formula  symmetry  system  functional  closest yttrium–tellurium distance, charge state 0 [Å]  Y off-site displacement, q = 0 [Å]
BiSbTe₃  No. 10  yttrium replacing antimony, ordered alloy  HSE  3.08  0.12